| formula | space group | method | atomic volume [Å³/atom] |
|---|---|---|---|
| Hg2SnGeAs4 | I-4 | DFT (LDA) | 26.1 |